Task: estimate the revPBE result for ScBaO<sub>2</sub>I [Cmcm, orthorhombic] (remark: doubtful: it includes the strain energy of another functional's geometry).
Answer: ΔE<sub>f</sub> -2.76 eV/atom

Task: estimate the PBEsol result for a (100) slab of beta-GaLiO<sub>2</sub> (d<sub>slab</sub> = 5.4 Å).
Answer: ionisation energy 5.96 eV

Task: estimate the MACE-MPA-0 (machine-learned potential) result for the (11-20) surface of ScAlO3 [R3c] (7.6 Å film).
Answer: surface energy per unit area 1.41 J/m²

Q: What does LDA give for a (110) slab of PtIrGeSi [Pmc2<sub>1</sub>, orthorhombic] (d<sub>slab</sub> = 9.3 Å)?
A: The work function Φ is 4.81 eV.

Task: estimate the PET-OMat-S (machine-learned potential) result for ZnCdSSe [R3m, rhombohedral].
Answer: V/N 24.8 Å^3/atom

Q: What does r2SCAN+D3(BJ) give for the neutral Se vacancy (next to 3 Sn) in PtSnSe<sub>4</sub> [P-3m1, trigonal] (supercell of 24 atoms)?
A: The density of states within about 0.4 eV of the Fermi energy is 0.090 states/eV per atom.

Q: What does PBEsol give for a (10-10) slab of V<sub>3</sub>Ta<sub>2</sub>Si [P6<sub>3</sub>/mmc, hexagonal] (d<sub>slab</sub> = 4.2 Å)?
A: The work function Φ is 4.44 eV.

Task: estimate the TPSS result for InAuO<sub>2</sub> [R-3m, rhombohedral].
Answer: density of states within about 0.4 eV of the Fermi energy 0.174 states/eV per atom